Calculated properties

With ωB97M-V//ωB97X-D3(BJ), we obtain for the gas-phase unimolecular decomposition of the GeCl₃Br cation to GeCl₃ + Br⁺ (remark: not checked against measurements) a dissociation energy at 0 K of 3.99 eV. With r²SCAN+rVV10//rev-vdW-DF2, we obtain for a (213) slab of TiAl₃ (I4/mmm, tetragonal) (outer planes as cut: Al/Ti/Al/Al at depths of 0.0/0.4/0.7/1.1 Å, axes: 3.8 × 3.8 × 8.6 Å) (remark: not checked against measurements) a surface energy σ (at mid-range chemical potentials) of 2.15 J/m^2. Calculations on a phosphorus atom occupying a hafnium lattice site in monoclinic HfO₂ (ground-state configuration in each charge state) with DD-r²SCAN (remark: not checked against measurements) yield a trace of the relaxation volume tensor for q = -1, E_F at the VBM of 7.9 Å3, a relaxation volume of the defect with charge -1, electron chemical potential at the CBM of 6.6 Å3, a linear strain dependence of the formation energy under in-plane biaxial tension on (001), defect charge -1, Fermi level pinned at the valence band edge of -66 meV/% and a strain derivative of the defect formation energy under uniaxial tension along [100], charge state -1, Fermi level at the VBM of -126 meV/%. Calculations on SiCl adsorbed on Si-terminated tetragonal MoSi2(112) with rev-vdW-DF2 (remark: the surface itself rearranges) yield a shortest bond from adsorbate Si to surface Si of 2.38 angstrom, a shortest Si-Mo distance (adsorbate Si, surface Mo) of 2.64 angstrom and a Si–Cl bond length in the adsorbate of 2.09 angstrom. Calculations on (In, Ta) co-doped anatase TiO₂ (2 In_Ti + 2 Ta_Ti in 8 f.u.) (minimum-energy configuration among those examined, at zero applied stress) with DFT-LDA (remark: the same calculation in r2SCAN+rVV10 missed its lab check; these methods wrongly put other TiO2 phases below rutile) yield an energy relative to rutile of 11.1 meV per formula unit. With ωB97M-V//ωB97X-D3(BJ), we obtain for the product complex of the gas-phase ligand exchange Cu(Me-amd) + SiH2Cl2 → CuCl + SiH2ClN(C(CH3)(NCH3))(CH3) (singlet; Me-amd: N,N'-dimethylacetamidinate) (remark: not checked against measurements) a ΔH(298 K) relative to separated reactants of -215.8 kJ/mol. With PBEsol ΔSCF on HSE06 geometries, we obtain for an O atom (bonded to 3 Sn at 2.04 to 2.11 Å; 5.7 Å into the rutile SnO2 from the interface) in a stack of amorphous SiO2 on rutile SnO2(101) (remark: atoms' shifts narrowly missed their lab check; one small model of the interface) a core-level O 1s binding-energy shift (relative to the mean line inside the rutile SnO2) of -0.19 eV, an initial-state part of the O 1s shift (relative to the mean line inside the rutile SnO2) of -0.18 eV and a final-state (screening) part of the O 1s shift (relative to the mean line inside the rutile SnO2) of -0.01 eV. Calculations on wurtzite GaN containing 8.33 at.% indium relative to total cations ((0001) film, -2% epitaxial strain, one Ga₄₄In₄N₄₈ SQS supercell) with r²SCAN+rVV10 (remark: this method missed its lab check) yield an in-plane optical dielectric constant (perpendicular to c) of 5.39 and an electronic contribution-only relative permittivity ε_∞,33, 3 ∥ c of 5.73. Calculations on an isolated pair of neutral Ar and Ag atoms (lowest electronic state found) with scalar-relativistic r²SCAN yield an energy difference ΔE between the second-lowest and lowest electronic configurations found at a separation of 0.25 Å of 0.16 eV, an energy difference ΔE between the second-lowest and lowest electronic configurations found at a separation of 0.3 Å of 0.85 eV, an energy difference ΔE between the second-lowest and lowest electronic configurations found at a separation of 0.4 Å of 0.64 eV, an energy difference ΔE between the second-lowest and lowest electronic configurations found at a separation of 0.5 Å of 0.54 eV and an energy difference ΔE between the second-lowest and lowest electronic configurations found at a separation of 0.6 Å of 0.29 eV. Calculations on copper at an interstitial site in 3C-SiC with DD-RSH-CAM (remark: a lower state may be missing; this method missed its lab check) yield a most positive stable charge state of 1 e and a lowest stable defect charge state of 0.00 e. Calculations on the reaction CH3(g) + H* → CH4(g) (abstraction by a radical) at a surface Si atom on H:Si(110) surface (1.25 nm² surface cell) with HSE06-D3(BJ)//r²SCAN+rVV10 (remark: its k-points omit Γ, so the gap may be too wide) yield a position of the reacted slab's lowest empty electronic state relative to E_vac after release of any product gas of -3.70 eV. Calculations on the gas-phase reaction SiH3OC(CF3)(CHC(CF3)(O)) → SiH3OC(CF3)(CHCO) + CF3 with optB88-vdW//PBE0-D3(BJ) (remark: not checked against measurements) yield a 298 K enthalpy of reaction of 316.0 kJ/mol.